## Y3Ru2Ga in P4/mmm
DFT (r2SCAN) results
density of states within about 0.2 eV of the Fermi energy: 0.483 states/eV per atom
direction-averaged Drude plasma frequency: 5.282 eV
basal-plane Drude plasma energy ħω_p: 5.741 eV
intraband plasma frequency ω<sub>p</sub> (E ∥ c): 4.217 eV
direction-averaged ρλ: 11.91 10⁻¹⁶ Ω m²
ρλ figure of merit for basal-plane transport: 10.06 10⁻¹⁶ Ω m²

## PtZn<sub>3</sub> in Pmm2, no. 25
HSE12s results
polycrystalline shear wave velocity: 2.149 km s⁻¹
Debye temperature Θ<sub>D</sub> from the average sound velocity: 293.9 K

## Cd<sub>4</sub>SSe<sub>2</sub>Te in P-4m2, no. 115
PBEsol+D3(BJ)-ATM results
hole effective mass m<sub>h</sub>* harmonically averaged over directions: 0.157 m_e
G<sub>H</sub>: 14.54 GPa
VRH Young's modulus: 40.13 GPa
elastic stiffness constant C<sub>11</sub>: 81.88 GPa
elastic stiffness constant C<sub>12</sub>: 37.00 GPa

## MgTiO3 in C2/m, on the lattice of MgSiO3
evGW@r2SCAN results
calculated E<sub>g</sub>^dir: 7.664 eV
observed: unstrained MgTiO3 (R-3): band gap 3.7 eV (298 K)

## CsAcTeSe in R3m, -0.5% uniaxial strain along [11-20]
DFT-PBEsol results
volume per atom: 40.7 Å³ per atom

## CS<sub>2</sub> in Cmce, no. 64, external pressure of 3 GPa
r2SCAN+D3(BJ) results
volume per atom: 20.7 Å³ per atom

## ZrNb5 in C2/m
DFT (r2SCAN) results
remark: without LO-TO splitting
highest phonon wavenumber at q = 0 (without LO–TO splitting): 202 cm-1

## HgMg<sub>4</sub>SSe<sub>4</sub> in R3m, no. 160
hybrid DFT (HSE06) results
lowest zone-center optical phonon frequency (negative if imaginary): 25.08 cm-1